DFT results

Formula  Symmetry  System  Method  Adsorption energy of H by a learned potential, on a structure that it relaxed and DFT didn't [eV]  Adsorption energy of Cl by a learned potential, on a structure that it relaxed and DFT didn't [eV]  Adsorption energy of H less that of Cl by a learned potential, on a structure that it relaxed and DFT didn't [eV]
Ni6AuGe2(0001) surface  #164  slab: large  learned potential, on a structure that it relaxed and DFT didn't  -0.89  -1.58  0.69